First-principles data

[PBEsol] Ga4Al3N7 [R3m]: total (electronic + ionic) dielectric constant = 9.6
[r²SCAN] K2NaTlI4 [P2/m]: total (electronic + ionic) dielectric constant = 7.8
[r²SCAN] ordered CuAl0.5Ga0.5S0.5Te1.5 [P1] (remark: doubtful): total (electronic + ionic) dielectric constant = 11.4
[PBEsol] ordered Cd0.5Zn0.5S [P3m1], +2% biaxial strain parallel to (0001), zero out-of-plane strain (remark: doubtful): total (electronic + ionic) dielectric constant = 10.0
[r²SCAN] indium pyrosilicate (In2Si2O7) [P2_1/c]: total (electronic + ionic) dielectric constant = 8.8
[r²SCAN] RbAg3Te2 [P-3m1]: total (electronic + ionic) dielectric constant = 7.0
[r2SCAN+D3(BJ)] Sr2AuO2Br [R-3m]: total (electronic + ionic) dielectric constant = 7.8
[r²SCAN] ordered Mg0.25Cd0.25Zn0.5S [R3m], uniaxial strain ∥ [11-20]: -2.4%: total (electronic + ionic) dielectric constant = 8.2
[r2SCAN+D3(BJ)-ATM] ZnBi2ZrO6 [R3]: total (electronic + ionic) dielectric constant = 36.9
[LDA] RbSrCO3F [P-6m2]: total (electronic + ionic) dielectric constant = 7.5
[PBEsol] BaMgSnSe4 [P4/nbm], at the lattice parameters of BaMgTiSe4: total (electronic + ionic) dielectric constant = 9.4
[PBEsol] lithium hexahydridoplatinate(IV) (Li2PtH6) [Fm-3m], +1.2% equibiaxial strain in (001): total (electronic + ionic) dielectric constant = 11.3
[r²SCAN] AgCdAsS4 [I-4]: total (electronic + ionic) dielectric constant = 9.7
[PBEsol] CsHBrI [Pm]: total (electronic + ionic) dielectric constant = 7.0
[r2SCAN+D3(BJ)] MgSnBr6 [R-3]: total (electronic + ionic) dielectric constant = 10.7
[PBEsol] ordered Cd0.25Mg0.25Zn0.5Te [I-4]: total (electronic + ionic) dielectric constant = 10.6